Computed values

At the HSE06 hybrid DFT level, S on Se's site beside a vacancy of Se across the layer in free-standing monolayer 2H-WSe2 (remark: a lower bound, as the guest's own compounds aren't counted; not checked against measurements) shows a W-rich formation energy for charge state q = 0, with sulfur supplied from α-S of 0.49 eV and a Se-rich formation energy for charge state q = 0, with sulfur supplied from α-S of 2.44 eV.

According to rev-vdW-DF2, substitutional Te at one S site next to a vacant S site in the same S plane of freestanding single-layer 2H-WS₂ (remark: not checked against measurements) has a neutral formation energy referenced to solid Te and α-S of 4.23 eV.

At the r2SCAN+rVV10 level, Sn_Mo + H adatom pair in a suspended 2H-MoS₂ monolayer (remark: not checked against measurements) shows a formation energy when neutral (from α-Sn, H2 gas and bcc Mo) of 5.26 eV.

At the HSE06 hybrid DFT level, substitutional C at one Te site next to a vacant Te site in the same Te plane of freestanding single-layer 2H-MoTe₂ (remark: a lower bound, as the guest's own compounds aren't counted; not checked against measurements) shows a zero-charge formation energy under molybdenum-rich conditions, with carbon from graphite of 4.29 eV and a zero-charge formation energy under tellurium-rich conditions, with carbon from graphite of 5.29 eV.